Simulation summary

H2PbRu2As2O10 [C2/m] was studied in GGA-PBE (remark: not the ground state), where its mean Ru-site bond distance (CN = 6) equals 2.051 Å.

Within GGA-PBE, AuRuV2O7 [C2] is found to have a mean Ru-site bond distance (CN = 6) of 2.006 Å.